Computed values

NaBaAlO3 in C2/c, No. 15 was studied in HSE, where its computed smallest direct gap equals 4.80 eV.

Within HSE, Li2CuSiO4 in C2/c, No. 15 is found to have a computed smallest direct gap of 4.08 eV.